First-principles data

## clean Si$_{0.75}$Ge$_{0.25}$(001)-(2×1) with a$_{in}$-plane = a_Si (ε = −1.0%), reaction Si2H6(g) → Si2H5* + H* (dissociative adsorption) at the two atoms of one dimer (bare Ge and bare Ge), 2.36 nm² cell
r²SCAN+rVV10 results
remark: this method missed its lab check on barriers; one random arrangement of the alloy
E$_{a}$ from the adsorbed state: 0.50 eV
apparent activation energy (TS relative to the separated reactants): -0.09 eV
barrier for the reverse reaction: 1.81 eV
energetic span of the reaction path (largest rise from any state to a later one): 0.50 eV

## β-Si$_{3}$N$_{4}$(0001) surface terminated with 6.0 NH$_{2}$ and 6.0 NH per nm², band of the symmetric N-H stretch of hydrogen-bonded NH2 bonded to two Si (one mode per cell) at the reacting site after the step N-MoF5* + NH3 → N-MoF4(NH2)* + HF (earlier: MoF6 binds at N-H and loses F as HF; one surface proton had also moved), 1.5 nm² cell
rev-vdW-DF2 results
remark: the product may have lower forms
average interatomic distance in the bonds that stretch: 1.055 Å

## gas-phase negative ion formation via e⁻ + CF$_{3}$CHFCHF$_{2}$ → CHF$_{2}$CFCF$_{3}$ + H⁻, parent molecule: 1,1,1,2,3,3-hexafluoropropane
CCSD(T)//ωB97X-D3(BJ) results
remark: not checked against measurements
0 K thermochemical limit for the reaction: 3.64 eV

## amorphous InGaZnO4, 12 O atoms (those within 4 Å of the defect) at an O vacancy holding one H (charge +1; as H on metal; the missing O was bonded to 3 In and 1 Zn; nearest metals Zn at 1.8 Å, In at 2.2 Å, In at 2.3 Å, In at 2.5 Å and Zn at 3.0 Å)
DFT-r2SCAN results
remark: not checked against measurements; a learned potential made the glass; without the cell's charged background, about 0.2 eV higher per unit of positive charge
average initial-state O 1s BE shift vs. the same atoms in the defect-free cell: 0.20 eV